[r2SCAN, averaged at 300 K] Li2TlO(OH) (space group Amm2): average hole effective mass = 0.95 mₑ
[r2SCAN+U+rVV10, averaged at 300 K] VBr2 (space group P-3m1): average hole effective mass = 5.30 mₑ
[r2SCAN+U+rVV10, averaged at 300 K] calcite-type CrBO3: average hole effective mass = 3.01 mₑ
[r2SCAN, averaged at 300 K] Bi2InSe4I (space group R3m): average hole effective mass = 1.87 mₑ
[r2SCAN+rVV10, averaged at 300 K] InGaS3 (space group R3m): average hole effective mass = 1.68 mₑ
[r2SCAN+rVV10, averaged at 300 K] LiMnSb (space group P4/nmm): average hole effective mass = 0.87 mₑ
[r2SCAN+rVV10, averaged at 300 K] ThRhBi (space group F-43m): average hole effective mass = 0.34 mₑ
[r2SCAN+rVV10, averaged at 300 K] Cs2GaSbCl6 (space group Fm-3m): average hole effective mass = 0.07 mₑ
[r2SCAN, averaged at 300 K] KYS2 (space group R-3m): average hole effective mass = 0.91 mₑ
[r2SCAN, averaged at 300 K] CaTiN2 (space group P4/nmm): average hole effective mass = 0.58 mₑ
[r2SCAN, averaged at 300 K] B2SeS (space group R-3m): average hole effective mass = 0.71 mₑ
[r2SCAN, averaged at 300 K] thortveitite-type Mg2As2O7 (space group C2/m): average hole effective mass = 2.27 mₑ
[r2SCAN+rVV10, averaged at 300 K] Tl3AsS3 (space group R3m): average hole effective mass = 0.71 mₑ
[r2SCAN+D3, averaged at 300 K] SbBr3 (space group P63): average hole effective mass = 3.676 mₑ
[r2SCAN+D4, averaged at 300 K] CuHgSCl (space group Pmc2_1): average hole effective mass = 1.19 mₑ
[r2SCAN, averaged at 300 K] Zn3SeS2 (space group Pmn2_1): average hole effective mass = 0.53 mₑ